DFT results

IrNb3S8 [C2/m] | r²SCAN+rVV10 | density of states at the Fermi energy including spin-orbit interaction: 0.26 per eV per atom | E$_{coh}$ with spin-orbit coupling: 5.25 eV/atom